{"formula": "CoAl2O4", "sg": "Fd-3m", "case": "neutral Al vacancy, 28-atom cell, from the pure elements", "xc": "PBE", "remark": "doubtful: it includes the strain energy of another functional's geometry", "defect formation enthalpy ΔHf [eV]": 7.23}
{"formula": "Ge3Si3N8", "sg": "Pm", "xc": "PBEsol", "low-frequency dielectric constant": 9.1}
{"formula": "(112̄0) alpha-lithium aluminium oxide surface", "case": "8.4 Å film", "xc": "PBE0@PBE", "calculated bandgap [eV]": 5.94}
{"formula": "Sn₂PbSi₃Ge₆", "sg": "Cm", "xc": "BLYP", "near-Fermi-level density of states (DOS, window half-width ≈ 0.4 eV) [states/eV per atom]": 0.069}